crystal & symmetry & case & theory & result \\
\hline
ordered Cd$_{0.5}$Zn$_{0.5}$SiO$_{3}$ & R3, #146 & - & GW (G₀W₀@PBE) & computed energy band gap 4.9 eV \\
NbTiN$_{2}$ & P4/mmm, #123 & - & rev-vdW-DF2 & DOS within ~0.2 eV of E$_{F}$ 0.462 states/eV per atom; average band velocity magnitude at E$_{F}$ 7.725 10⁵ m/s \\
ordered Ba$_{0.5}$Sr$_{0.5}$TiO$_{3}$ & I4mm, #107 & - & PBEsol & electron effective mass m* 0.57 m_e \\
NiFe & R$\bar{3}$m, #166 & +2% [11$\bar{2}$0] uniaxial strain & PBEsol & computed energy band gap 0.0 eV \\